Task: estimate the r2SCAN result for H interstitial close to the Ge(001)/HfO2 interface (1.4 Å into the amorphous HfO2 from interface 2, the lower (001) face of Ge against HfO2, bonded to 1 O at charge +1, bonded to 2 Hf at charge -1) (remark: one site in one model; shallow levels aren't counted).
Answer: most stable charge state over the full Ge bandgap 1 e

Q: What does HISS give for Ge_db + F (site back-bonded to three Ge) near the interface of a GeO2 film on a Ge(001) substrate (0.8 Å on the germanium side of interface no. 1) (remark: one site in one model; shallow levels aren't counted; a lower structure may be missing)?
A: The most stable charge state over the full Ge bandgap is 0.00 e.